PBE gives MnP-type PdGe in Pnma (+0.5% uniaxial strain along [100]) a maximum distance from Ge to its first-shell neighbors of 2.986 Å and a mean strain normal to the load axis of -0.224 %. PBE gives orthorhombic GeTiO3 in No. 38 (at 16 GPa) a maximum distance from Ge to its first-shell neighbors of 1.939 Å and a relative volume variation of -11.89 %. PBEsol gives monoclinic GeSi2O6 in No. 5 ((001)-plane biaxial strain: +1%) a maximum distance from Ge to its first-shell neighbors of 1.743 Å and a strain perpendicular to the (001) plane of -0.336 %. PBE predicts that orthorhombic Sn2GeSi in No. 25 has a maximum distance from Ge to its first-shell neighbors of 2.677 Å. PBEsol predicts that orthorhombic GeSi2N4 in No. 74 ((001)-plane biaxial strain: +0.8%) has a maximum distance from Ge to its first-shell neighbors of 1.972 Å and a strain perpendicular to the (001) plane of -0.589 %. PBEsol predicts that ZrTiSiGe in Pm (at 8 GPa) has a maximum distance from Ge to its first-shell neighbors of 3.223 Å and a relative volume variation of -5.706 %. PBE predicts that triclinic TiGeSi2N4O2 in No. 1 (uniaxial [010] strain of +1%) has a maximum distance from Ge to its first-shell neighbors of 1.860 Å and a mean strain normal to the load axis of -0.296 %. PBEsol gives Ti2GeO6 in C222 (+2.4% uniaxial strain along [100]) a maximum distance from Ge to its first-shell neighbors of 1.744 Å and a mean strain normal to the load axis of -0.925 %. PBEsol predicts that thortveitite-type In2Ge2O7 ((001)-plane biaxial strain: +1.5%) has a maximum distance from Ge to its first-shell neighbors of 1.767 Å and a strain perpendicular to the (001) plane of -1.644 %. PBEsol predicts that orthorhombic Ge4Si in No. 74 has a maximum distance from Ge to its first-shell neighbors of 2.451 Å. rev-vdW-DF2 gives SnGe3Se4 in Pm (+0.75% uniaxial strain along [010]) a maximum distance from Ge to its first-shell neighbors of 2.637 Å and a mean strain normal to the load axis of -0.282 %. PBE+D3(BJ) predicts that GeF2 in Pnma (-0.75% biaxial strain in the (001) plane) has a maximum distance from Ge to its first-shell neighbors of 1.990 Å and a strain perpendicular to the (001) plane of 0.634 %.